Computed values

PTeO3F3 (space group Cc); r2SCAN; magnetic moment per atom: 0.00 μ_B/atom
LiYSn (space group Pnma); PBE; magnetic moment per atom: 0.00 μ_B/atom
MnRbN (space group P4/nmm); r²SCAN+rVV10; D_calc: 3.73 g/cm3; energy above the convex hull of competing phases: 87 meV/atom; cohesive energy per atom: 3.38 eV atom⁻¹; density of states at the Fermi energy: 0.79 per eV per atom
VMn6LaO12 (space group R-3); r2SCAN; D_calc: 5.67 g/cm3; energy above the convex hull of competing phases: 54 meV/atom; cohesive energy per atom: 5.49 eV atom⁻¹; density of states at the Fermi energy: 0.13 per eV per atom